Computed values

Formula	Space group	Case	Theory	Remark	Result
Au2WS4	I-42m	-	rVV10	-	formation energy -0.28 eV per atom
Tl2PbI2Cl2	Cm	-	DFT-HSE06	doubtful	hole mass (harmonic mean over directions) 2.271 m_e
RbLi2PBr6	R-3	-	DFT-r2SCAN	-	volume 31.7 Å³ per atom
Sc3GaO	P6_3/mmc	-	HISS	doubtful: it includes the strain energy of another functional's geometry	energy relative to the Pm-3m structure 6.60 meV/atom
Ti3Ir2NiAl3	P-62m	under biaxial strain of +4.5% in the (0001) plane, other dimensions fixed	r2SCAN+rVV10	-	density of states within about 0.2 eV of the Fermi level 0.319 states/eV per atom; energy relative to the unstrained cell 75.10 meV/atom; mean in-plane stress, positive in tension 16.39 GPa
Mg4ZnCdSe6	P1	-	DFT-PBEsol	-	static dielectric constant 8.2
Cr4NiGaS8	F-43m	-	PET-OMat-S (machine-learned potential)	-	lowest optical phonon at the zone centre (negative if imaginary) 136.1 cm⁻¹
Ti6Ga2O	P-3m1	-	DFT-r2SCAN	-	formation energy -0.98 eV per atom
SrAl2Se4	I422	-	DFT-r2SCAN	-	formation energy -1.47 eV per atom
D022 VNi3	-	+2.25% [100]/[001] shear strain	WC	-	density of states within about 0.2 eV of the Fermi level 0.671 states/eV per atom; mean Fermi velocity 2.709 10⁵ m/s
La2AlCd	P4/mmm	-	PET-OMat-S (machine-learned potential)	-	elastic constant C44 35.74 GPa; Poisson's ratio (Hill average) 0.268; longitudinal speed of sound in a polycrystal 3.632 km/s; transverse speed of sound in a polycrystal 2.045 km/s; elastic Debye temperature 220.6 K
InAl5N4As2	R3	-	vdW-DF3-opt2	-	formation energy -0.78 eV per atom